Simulation summary

Task: estimate the r²SCAN result for U6Ni (I4/mcm).
Answer: magnetisation μ0M 0.14 T and Fermi-level spin polarization 13 %

Q: What does r²SCAN give for Sr2ZnScO5 (Cmc21)?
A: The magnetisation μ0M is 0.097 T and the Fermi-level spin polarization is -99 %.